DFT results

| crystal | space group | experimental value | theory | remark | ΔEf [eV atom⁻¹] |
|---|---|---|---|---|---|
| Gd2RuAgO6 | P21/c | - | PBE+U | - | -2.48 |
| HfTiZr2S8 | C2/m | - | DFT-PBE | - | -1.47 |
| LaZn2InAs | P4/nmm | - | WC | - | -0.43 |
| NbTaAl2Ca4O12 | I4/mmm, No. 139 | - | MACE-MPA-0 (machine-learned potential) | - | -3.09 |
| CeMg2Si2-type Pd2BaAs2 | - | - | DFT (r2SCAN) | - | -0.86 |
| ZnBa2B6O12 | R-3, No. 148 | - | SevenNet-0 (machine-learned potential) | - | -2.57 |
| Al3GaN4 | P3m1, No. 156 | - | PET-MAD-S 1.6 (machine-learned potential) | - | -1.40 |
| Nb2TaK3O9 | Cmmm, No. 65 | - | DFT-PBE | doubtful: it includes the strain energy of another functional's geometry | -2.56 |
| ZnAg2Sn | Fm-3m | - | MS2 | doubtful: it includes the strain energy of another functional's geometry | 0.08 |
| Ga3Bi2InN6 | P31m, No. 157 | - | PET-OMat-S (machine-learned potential) | - | 0.17 |
| Sn8CuCo | C222, No. 21 | - | DFT-PBE | doubtful: it includes the strain energy of another functional's geometry | 0.01 |
| Fe11CrEr | Imm2, No. 44 | - | DFT-PBE | - | -0.03 |
| beta-quartz germania | - | GeO2 (phase not stated): formation enthalpy -551 kJ/mol (298 K) | DFT (LDA) | doubtful: it includes the strain energy of another functional's geometry | -1.83 |
| β-tin(IV) nitride | - | - | PBE+D3 | - | 0.38 |
| ZnCdSe2 | R-3m, No. 166 | - | PET-OMAD-S (machine-learned potential) | - | -0.44 |
| Ag3NaI4 | P-43m, No. 215 | - | PET-OMat-S (machine-learned potential) | - | -0.61 |